compound; symmetry; system; functional; remark; result
the gas-phase dissociative ionization e⁻ + CF2I → CFI + F⁺ + 2 e⁻; -; -; ωB97M-V//ωB97X-D3(BJ); not checked against measurements; Eth (thermochemical, 0 K) 21.57 eV
Be-doped rock-salt MgO (4 Be replacing Mg in 16 formula units); -; one quasi-random cell, (001) film at 0% biaxial strain, space group P1, pseudocubic axes a ≤ b, single domain at 0 K and fixed strain; r²SCAN+rVV10 with PBEsol's Born charges and ε∞; "this method missed its lab check; r2SCAN+rVV10 misses the rise in permittivity seen in real (Be,Mg)O films"; "orientationally averaged static dielectric constant 9.60; out-of-plane static dielectric constant 9.92; εa(0) 9.22; static κ along the b axis 9.63; c-axis static dielectric constant 9.95"
gaseous Rh(CO)⁻; -; singlet, anion of: carbonylrhodium; ωB97X-D3(BJ); -; "Hirshfeld charge of the rhodium atom -0.53 e; Hirshfeld charge of the carbonyl ligand -0.47 e"
B2 AuCd; -; DFT-r2SCAN optimised crystal structure; HSE06 + Boltzmann transport with a constant relaxation time; "the same calculation in r2SCAN missed its lab check on Hall coefficients for a constant mean free path; the lattice has imaginary phonons at 295 K in one or more functionals; the mean Hall coefficient's sign depends on the scattering that is assumed"; low-field Hall coefficient R0 at T = 295 K 0.001 ×10⁻¹⁰ m³/C
a 4-atom Pd cluster on Si(111), with one CH3 on each top Si atom; -; lowest flat-lying form; r²SCAN+rVV10; the flat form isn't level; "shortest intracluster Pd–Pd distance 2.58 Å; shortest distance to a surface H atom 1.89 Å; net Bader charge of the cluster 0.00 e; cluster net spin magnetic moment from Hirshfeld analysis 0.0 μ_B; cluster–support adhesion energy, E_adh (gas-phase cluster fixed in the adsorbed geometry as reference, positive for binding) 0.98 eV"
amorphous HfO2 with 6.7 F per nm²; -; reaction Hf* + 4 F* + 3 HCl(g) → Hf vacancy + HfFCl3(g) + 3 HF(g) at a top Hf atom (originally bonded to 5 F and 1 O), 1.19 nm² cell; r²SCAN+rVV10; "this method missed its lab check on which materials etch; one patch of a glass that a learned potential made; the surface is metastable, as it has a lower form"; overall reaction energy, normalized per atom removed 4.88 eV
the gas-phase reaction AlCl3(OH2) → AlCl3 + H2O; -; -; r²SCAN-D4//PBE0-D3(BJ); this method missed its lab check; bond dissociation enthalpy at 298 K 112.9 kJ mol⁻¹
reaction Ru(dmbd)(CO)3(g) + 17 O3(g) → Ru(s) + 6 CO2(g) + 3 CO(g) + 17 O2(g) + 5 H2O(g); -; dmbd: 2,3-dimethylbutadiene; rev-vdW-DF2; this method missed its lab check, putting depositions too far uphill; "reaction energy (electronic) -54.59 eV; ΔG at 200 °C with each gas at 1 bar -63.42 eV; ΔG at 300 °C with each gas at 1 bar -65.28 eV; ΔG at 400 °C with each gas at 1 bar -67.10 eV"
one O atom filling a single Si vacancy in the top atomic layer of the Si-terminated (021) facet of ZrSi2; -; axes c < a < b, O relaxes off the site; r²SCAN+rVV10 on rescaled rev-vdW-DF2 geometries; the same calculation in rev-vdW-DF2 missed its lab check on pure metals; "substitutional formation energy E_f (μ_O from gaseous H2O minus H2, μ_Si from bulk solid Si) -1.13 eV; solute segregation energy (zero at the corresponding site 5.6 Å deep, negative where this site is more stable) -2.35 eV"
Σ17 (223)[1-10] symmetric tilt boundary of a diamond-cubic carbon bicrystal; -; -; r²SCAN; not checked against measurements; bulk W_sep on the GB planes 10.77 J m⁻²
isolated Cu_ad on Rh(111) with a 1/4 ML C adlayer; -; -; GGA-PBEsol; "not checked against measurements; the added element's arrangement is assumed"; surface migration energy by the hopping mechanism, easiest direction 0.443 eV
isolated Mo adatom on clean Ta-terminated θ-TaN(0001); -; -; rev-vdW-DF2; the same calculation in r2SCAN+rVV10 missed its lab check on barriers; surface migration energy by the hopping mechanism, easiest direction 0.281 eV
gaseous ReO3(OMe)⁺; -; doublet, cation of: methoxotrioxorhenium; ωB97X-D3(BJ); -; "minimum center–ligand bond length r(Re–O) 1.663 Å; maximum centre-to-ligand Re–O distance 1.840 Å; narrowest O–Re–O angle 104 degrees; θ_max(O–Re–O) 112 degrees"
ZrSiO4 (amorphous); -; reaction Si-O + H2O → Si-OH + H-O of one molecule with one Si-O bond, single representative site, bond length 1.58 Å, bond angle 140° at the leaving O, nearest neighbors 4 O for the attacked Si and 1 Si and 1 Zr for the leaving O; r²SCAN+rVV10; "barely checked against measurements; a learned potential made the glass; other bonds change too; probably about 0.2 eV too low, to judge by coupled cluster on molecules; the search is unsure in glasses with a metal; includes the molecule's move from another atom, where it may react more easily; the attacked bond doesn't fully break"; activation energy relative to the molecule's lowest-energy state next to the bond 2.10 eV
amorphous SiO2 with 4.1 OH/nm²; -; "reaction [C5H9O2]* + Hf(NMe2)4 → NMe2* + [C5H9O2]Hf(NMe2)3 (Hf(NMe2)4 = tetrakis(dimethylamido)hafnium) at a full inhibitor layer of pivalic acid (bound by tBuCOOH + OH* → C5H9O2* + H2O; 2.8 per nm²), less one molecule per cell,, slab cell with a surface area of 1.45 nm²"; ωB97M-V//r²SCAN+rVV10; "not checked against measurements; one patch of a glass that a learned potential made; the separated products may be too high; the slab has a lower form"; overall reaction energy, separated reactants to separated products -0.69 eV
fluorinated α-phase Al2O3(0001) with 15.3 F per square nanometre; -; ligand transfer F* + Si(CH3)4 → CH3* + SiF(CH3)3, which hands CH3 to a top Al atom (originally bonded to 3 O and 3 F), A = 1.37 nm² per surface cell; r²SCAN+rVV10; "not checked against measurements; a surface atom is also pulled from its site; the product has a lower form"; "overall reaction energy, separated reactants to separated products 2.66 eV; energy of the desorbed gaseous product relative to its adsorbed state 0.82 eV"
[In(C2H5O7P2)(OH)(H2O)3]− in water; -; "octahedral, singlet, ligand bound by 2 phosphoryl O, protonated at alcohol O and phosphoryl O; ligand, in any protonation state: 1-hydroxyethane-1,1-diphosphonate"; B3LYP-D4/C-PCM with 12 explicit outer waters; -; "average In–O(phosphoryl) bond length 2.179 Å; mean In–O(hydroxo) distance 2.106 Å; mean In–O(water) bond distance 2.240 Å; number of H-bonds donated to outer-shell waters 5; number of hydrogen bonds donated to the solute by outer-shell water molecules 8"
reaction Ni(CH3N(CH3)CHCH(CH3)O)(dmap)* → Ni(dmap)* + CH3N(CH3)CHCH(CH3)O* on Si-terminated NiSi2(111); -; dmap: 1-dimethylamino-2-propoxide; r²SCAN+rVV10//rev-vdW-DF2; "the same calculation in rev-vdW-DF2 missed its lab check; an earlier saddle may be higher"; energy barrier for the surface reaction from the adsorbed initial state 0.31 eV
gaseous CF3CF2CH3⁺; -; doublet, cation of: 1,1,1,2,2-pentafluoropropane; ωB97X-D3(BJ); -; "Hirshfeld charge summed over the atoms of the CH3 moiety 0.24 e; lowest partial atomic charge (Hirshfeld) of any carbon not bound to hydrogen 0.24 e; most positive charge from Hirshfeld population analysis among carbon atoms carrying no hydrogen 0.32 e; Hirshfeld charge on each F atom 0.04 e; Hirshfeld spin population on the CH3 group 0.08; lowest Hirshfeld spin population on one C atom that bears no H 0.20"
CoAl; Pm-3m; free-standing 0.2 nm thick (110) film, 1 atomic layer; r²SCAN on rescaled PBEsol geometries; this method missed its lab check on elements' work functions; work function 4.35 eV
free pair of neutral magnesium and rhenium atoms; -; state: lowest found, energy reference: free atoms; scalar-relativistic ωB97M-V; "not checked against measurements; lacks spin-orbit coupling, which matters here"; "interaction energy ΔE_int at 1.5 Å 15.30 eV; interaction energy ΔE_int at 1.6 Å 10.75 eV; interaction energy ΔE_int at 1.8 Å 5.582 eV; interaction energy ΔE_int at 2 Å 3.089 eV; interaction energy ΔE_int at 2.2 Å 1.629 eV; interaction energy ΔE_int at 2.4 Å 0.830 eV"
free pair of neutral fluorine and xenon atoms; -; lowest-energy electronic state found; scalar-relativistic r²SCAN; -; "highest occupied molecular orbital energy at a separation of 1.8 Å -5.51 eV; highest occupied molecular orbital energy at a separation of 2 Å -6.69 eV; highest occupied molecular orbital energy at a separation of 2.2 Å -7.72 eV"
amorphous In-Ga-Zn-O (In:Ga:Zn = 1:1:4); -; "Zn atom (bonded to 3 O and 1 H; to 4 O without the defect; 1.75 Å from the defect) at interstitial H (charge -1; as H on metal; nearest metals Zn at 1.7 Å, Zn at 1.8 Å, Zn at 2.2 Å, Zn at 2.7 Å and Zn at 2.9 Å)"; LAK on r²SCAN geometries; "such values missed their lab check; a learned potential made the glass; usually not the lowest form at this charge"; zinc-67 quadrupolar coupling C_Q 12.3 MHz
chlorine-passivated (2×1) reconstruction of the silicon (001) surface, outside the reaction site; -; reaction H* + H* → H2(g) (recombinative desorption) at the two atoms of one dimer (Ge-H and Ge-H), lateral cell area of 2.36 nm²; r²SCAN+rVV10; this method missed its lab check on barriers; "activation energy 2.27 eV; barrier for the back reaction of the adsorbed products 0.81 eV"
a-InGaZnO4 (cooling rate 270 K/ps); -; "Ga atom (bonded to 4 O; 3.38 Å from the defect) at interstitial H (charge -1; as a hydroxyl; nearest metals Zn at 2.5 Å, Ga at 2.8 Å, In at 2.9 Å, Zn at 3.0 Å and Ga at 3.1 Å)"; LAK on r²SCAN geometries; "such values missed their lab check; a learned potential made the glass; metals trap two of the electrons, and in HSE06 such forms are almost never as stable as charge +1; includes a lasting rearrangement of the glass; the sign means little, as η is near 1"; gallium-71 quadrupolar coupling C_Q -15.6 MHz
pristine copper (111) substrate; -; S atom (bonded to 3 Cu of the surface) of reacted COS (split into CO (on Cu) and S (on Cu)), θ = 1.14 nm⁻²; r²SCAN ΔSCF on r²SCAN+rVV10 geometries; "its lab check passed, but had no case like this; other products may be lower"; S 2p3/2 BE (vs. EF, one-point calibration to experiment) 160.59 eV
elementary step CH2CH(CH)O* + O* → CH2CH(C)O* + OH* on Mo(111); -; -; rev-vdW-DF2; this method missed its lab check; Ea relative to separately adsorbed reactants 1.09 eV
bare TiN(100) surface; -; "reaction [C5H7O2]* + MoOCl4 → Cl* + [C5H7O2]MoOCl3* at a full inhibitor layer of acetylacetone (enol) (bound by Hacac → C5H7O2* + ½ H2; 3.4 per nm²), slab cell with a surface area of 1.78 nm²"; r²SCAN+rVV10; "not checked against measurements; in the adsorbed product the ligand only bridges to the surface"; reaction energy to the adsorbed products, relative to the separated reactants -0.62 eV
pristine cobalt (0001) substrate; -; "C atom (in CH3S; bonded to 3 H and S) of reacted MeSH (split into CH3S (on Co) and H (on Co)), θ = 1.19 nm⁻²"; PBEsol ΔSCF on r²SCAN+rVV10 geometries; "not checked against measurements; other products may be lower"; core-level C 1s binding-energy shift (relative to C bonded to 3 H and S in gaseous MeSH, after adding the adsorbate-free surface's work function) -1.73 eV
the reaction TiI* → Ti* + I* on Al-terminated Al3Ti(110); -; -; RPBE//rev-vdW-DF2; -; energy barrier for the surface reaction from the adsorbed initial state 0.95 eV
amorphous In-Ga-Zn-O (In:Ga:Zn = 1:2:1); -; O atom (bonded to 2 In and 1 Ga at 1.80 to 2.26 Å), melt-quench model no. 4, without defects; LAK on r²SCAN geometries; "such values missed their lab check; a learned potential made the glass"; NQCC C_Q for ¹⁷O 4.33 MHz
amorphous In-Ga-Zn-O (In:Ga:Zn = 4:1:1); -; "In atom (bonded to 6 O; 3.41 Å from the defect) at interstitial H (charge -1; as H on metal; nearest metals Zn at 1.7 Å, In at 2.3 Å, In at 2.4 Å, In at 2.5 Å and In at 3.0 Å)"; r²SCAN; "such values missed their lab check, which had only other elements; a learned potential made the glass; usually not the lowest form at this charge; includes a lasting rearrangement of the glass"; "QCC C_Q for In-115 220 MHz; asymmetry parameter η of the electric field gradient tensor 0.46"